| compound | space group | system | theory | remark | result |
|---|---|---|---|---|---|
| CdTeO4 | Pbcn | (110) surface | DFT (r2SCAN) | - | VBM depth below vacuum 7.48 eV |
| stannite Cu2CdSnTe4 | - | (110) slab | r2SCAN+rVV10 | may be polar | surface energy per unit area 0.50 J m⁻² |
| orthorhombic ordered Rb1.5Na0.5Te | Pmn2_1 | - | hybrid DFT (HSE06) | - | magnetization M 0.00 Bohr magnetons per atom |
| tetragonal N5 Ta4 | I4/m | - | r2SCAN, for the best-conducting or the mean polarisation | - | photon energy for an interband contribution of 1 to the imaginary permittivity (light polarized along the best-conducting direction or polarization-averaged) 0.80 eV; first plasmon energy Ep (best-conducting or mean polarisation) 3.04 eV |
| tetragonal Gd1 Nb1 Ru2 | P4/mmm | - | DFT (r2SCAN) | - | magnetization M 1.73 Bohr magnetons per atom |
| monoclinic Cu3 Rb1 Se2 | C2/m | (40-1) slab | DFT (r2SCAN) | - | surface energy per unit area 0.34 J m⁻² |
| rocksalt TiC | Fm-3m | spin-orbit: if heavy | isotropic Eliashberg theory in r2SCAN | - | r2SCAN-based isotropic Migdal–Eliashberg critical temperature corrected for spin-orbit interaction where applicable 0.0 K |
| Ba11(CN2)2N6 | P42/mnm | - | hybrid DFT (HSE06) | - | calculated Eg 1.19 eV |